DFT results

LDA run on Co₄WTi (F4̄3m, #216) finished: net moment = 0.00 μB/atom
PBEsol run on Fe₂CuSr₃O₆ (P4/mmm, #123), +2.25% uniaxial strain along [100] finished: net moment = 0.57 μB/atom
PBE run on VNa₈P₄ (Fd3̄m, #227) finished: net moment = 0.08 μB/atom
SCAN run on K2AgMnF6 (Fm-3m) finished: net moment = 0.40 μB/atom
PBEsol run on CoCr₃As₄ (P2/m, #10) finished: net moment = 0.85 μB/atom
PBE+U run on Cs2RbV2F9 (P63/mmc) finished: net moment = 0.29 μB/atom
PW91 run on IrCo3 (R-3m) finished: net moment = 1.32 μB/atom
PBE run on TlCr₂B₂ (Pnnm, #58) finished: net moment = 0.00 μB/atom
SCAN run on ordered CoGe₀.₅Si₀.₅ (Pmn2₁, #31) finished: net moment = 0.26 μB/atom
LDA (VWN) run on VMnNiGe (F-43m), at 16 GPa finished: net moment = 0.13 μB/atom
PBE+SOC run on CuCo (P6̄m2, #187) finished: net moment = 0.79 μB/atom
r2SCAN run on MnNaK₃Cl₆ (R3̄c, #167), spins alternating (0001) planes finished: net moment = 0.00 μB/atom
r2SCAN+D3(BJ) run on VMoS₂Te₂ (P3m1, #156), +1.5% uniaxial strain along [1-100] finished: net moment = 0.16 μB/atom
PBE run on Ni₃Pd₅ (Cmm2, #35) finished: net moment = 0.50 μB/atom
LDA (VWN) run on nickel (Fm3̄m, #225) finished: net moment = 0.60 μB/atom; vs measured: saturation moment per atom 0.6 μB (bulk value)
PBEsol run on SrBeTiPb2 (P4/nmm), +0.75% biaxial strain in the (001) plane (remark: doubtful) finished: net moment = 0.28 μB/atom
PBE+U run on FeSrGe₂O₆ (C2/c, #15) finished: net moment = 0.40 μB/atom
WC run on VCrBa₂S₆ (P3̄m1, #164), on the lattice of Ba2TiVS6 finished: net moment = 0.26 μB/atom
AM05 run on Fe9NiPd2 (P4/mmm) finished: net moment = 2.13 μB/atom
HSEsol run on Gd₃LaO₆ (P3m1, #156) finished: net moment = 2.10 μB/atom
PBE run on MnNi3GaSi (Pmma) finished: net moment = 0.00 μB/atom
LDA run on τ-AlMn (P4/mmm) finished: net moment = 1.05 μB/atom
PBEsol run on FePbCaSrO₆ (F4̄3m, #216) finished: net moment = 0.35 μB/atom
RPBE run on TiCoGe (P-62m), +1.5% biaxial strain in the (0001) plane finished: net moment = 0.13 μB/atom
PBEsol run on PdNi2 (Immm) finished: net moment = 0.57 μB/atom
r2SCAN run on Na2Bi2Fe2O7 (P-3m1) finished: net moment = 0.00 μB/atom
r2SCAN run on Pb2FeTaO6 (P4/mmm) (remark: not the ground state) finished: net moment = 0.49 μB/atom
PBEsol run on MnMgSe₂ (I4₁/amd, #141) finished: net moment = 0.00 μB/atom
LDA (VWN) run on TaRuO₄ (Cmmm, #65) finished: net moment = 0.12 μB/atom
RPBE run on ZrCrF₆ (Fm3̄m, #225) finished: net moment = 0.50 μB/atom
PBEsol run on VHf₂Se₆, ultrathin sheet, +1.2% biaxial strain in its plane (remark: doubtful) finished: net moment = 0.00 μB/atom
PBE+U run on Ta₂ZnNi₃O₉ (P3c1, #158) finished: net moment = 0.00 μB/atom